With GLLB-SC, we obtain for Cl₄Hf [P2/c] a calculated direct band gap of 6.399 eV.
Calculations on GeO₈SiSn₂ [Cmmm] (-1.2% [001] uniaxial strain) with GW (G0W0 from PBE) yield a calculated direct band gap of 3.318 eV.
With GGA-PBEsol, we obtain for SbFeO3 [R3c] a calculated direct band gap of 0.902 eV.
Calculations on ordered PbS₀.₄Se₀.₆ [R3̄m] (+1.5% strain along the [112̄0] axis, no transverse cell relaxation) with GGA-PBE yield a calculated direct band gap of 0.477 eV.
Calculations on ordered Ge₀.₁Si₀.₉ [R3m] with LDA yield a calculated direct band gap of 1.296 eV.
Experiment gives unstrained CSi (3C, F-43m) a smallest direct gap of 6.0 eV (298 K). With HSE06@PBE, we obtain for 6H-CSi (+1% strain along the [112̄0] axis, no transverse cell relaxation) a calculated direct band gap of 4.141 eV.
With rSCAN, we obtain for LiO₂Sb [P4mm] (-0.8% [110] uniaxial strain) a calculated direct band gap of 2.042 eV.
With HSE06@PBE, we obtain for Cs₂FH [R3̄m] (+1.2% [0001] uniaxial strain) a calculated direct band gap of 4.430 eV.